Simulation summary

Formula & Symmetry & Theory & Remark & DOS within ~0.4 eV of E$_{F}$ [states/eV per atom] \\
\hline
Ni-Ag-In compound Ni$_{2}$AgIn & P$\bar{3}$m1 & HSE & - & 0.443 \\
CoAlSi & P21/m & HSE & doubtful: the average over energy may be far from the value at the Fermi level itself, and can even change the other way & 0.338 \\